First-principles data

Compound; Space group; Method; Result
NaAgI₂ (sodium silver iodide); P4/mmm; DFT (r2SCAN); energy above competing phases 37 meV/atom
Cs₂Cu₄ClF₁₁; C2; DFT (r2SCAN); energy above competing phases 20 meV/atom
N3S4Br; P21/m; r²SCAN+D4; energy above competing phases 426 meV/atom
LaCrC2; Amm2; DFT (r2SCAN); "energy above competing phases 85 meV/atom; states at Fermi level 0.34 per eV per atom"
CrTiO3; P-1; r²SCAN+U; energy above competing phases 22 meV/atom
NbPtB (niobium platinum boride); Cmcm; DFT (r2SCAN); "energy above competing phases 8 meV/atom; states at Fermi level 0.38 per eV per atom"
Na-Ca-Al compound NaCaAl₄; F4̄3m; DFT (r2SCAN); energy above competing phases 21 meV/atom
NaLaS₂ (sodium lanthanum sulfide); R3̄m; r²SCAN+rVV10; energy above competing phases 24 meV/atom
Mn₅PtGa₂O₁₂ (manganese platinum gallium oxide); Immm; DFT (r2SCAN); energy above competing phases 204 meV/atom
Co₂AlSi₂ (cobalt aluminum silicide); P3m1; DFT (r2SCAN); "energy above competing phases -24 meV/atom; states at Fermi level 0.27 per eV per atom"
Cs₂TlF₅ (cesium thallium fluoride); Cmcm; DFT (r2SCAN); energy above competing phases 30 meV/atom
Fe2S3; Imm2; DFT (r2SCAN); energy above competing phases 65 meV/atom
Cr₃Ir₃SiP₂; Amm2; DFT (PBE); energy above competing phases 17 meV/atom
FeCo2Ir5; C2/m; DFT (r2SCAN); "energy above competing phases 43 meV/atom; states at Fermi level 0.89 per eV per atom"
LiGaSi2N4; Pmn21; hybrid DFT (HSE06); energy above competing phases 43 meV/atom
Cs-Rb-In-Ga compound CsRbInGa₂; I4/mmm; DFT (r2SCAN); energy above competing phases 13 meV/atom
LaYO₃ (lanthanum yttrium oxide); Cm; DFT (r2SCAN); "energy above competing phases 39 meV/atom; cohesive energy 7.05 eV/atom"
FeCl3; Im-3; r²SCAN+U+rVV10; energy above competing phases 108 meV/atom
ReRu4B5; Amm2; DFT (r2SCAN); "energy above competing phases 40 meV/atom; cohesive energy 6.69 eV/atom; states at Fermi level 0.31 per eV per atom"
SiCCl₂F₆; P2₁; r²SCAN+rVV10; "energy above competing phases 25 meV/atom; cohesive energy 4.31 eV/atom"
NbMo₄SiB₂; I4/mcm; DFT (r2SCAN); energy above competing phases 27 meV/atom
BiSbTeS₂; P2₁/c; r²SCAN+D4; energy above competing phases 50 meV/atom
Pt-Au-Ga-Al compound Pt₃Au₂Ga₆Al₄; R3̄m; DFT (r2SCAN); "energy above competing phases 12 meV/atom; cohesive energy 4.29 eV/atom; states at Fermi level 0.33 per eV per atom"
LiAgTe₂F₁₀; P1̄; r²SCAN+D4; energy above competing phases 12 meV/atom